DFT results

| compound | symmetry | case | functional | result |
|---|---|---|---|---|
| LaGaN₂ | P3₁21 | - | r²SCAN | hole mass (harmonic mean over directions) 1.219 m_e |
| YLu₃Cu₄C₄ | Cmmm | - | SevenNet-l3i5 (machine-learned potential) | shear modulus (Hill average) 49.97 GPa; Young's modulus (Hill average) 133.0 GPa; highest zone-centre vibration of the computed cell 838.1 cm⁻¹; energy relative to the I-42m order 1.050 meV/atom; Poisson's ratio (Hill average) 0.331; longitudinal speed of sound in a polycrystal 4.914 km/s |
| Sr₂Cu₂Al | R-3m | under biaxial strain of -1.2% in the (0001) plane | GGA-PBEsol | density of states within about 0.2 eV of the Fermi level 0.665 states/eV per atom; mean in-plane stress, positive in tension -1.516 GPa |
| Fe₂GaC | P-6m2 | - | PET-OMat-S (machine-learned potential) | bulk modulus 165 GPa |